First-principles data

Compound & Theory & Remark & Binding energy of the free neutral atom to the sheet (positive if bound) [eV] \\
\hline
Al interstitial impurity inside a free-standing trigonal-prismatic (2H) MoSe$_{2}$ monolayer & HSE06 hybrid DFT & the same atoms are lower as another defect; not checked against measurements & -0.27 \\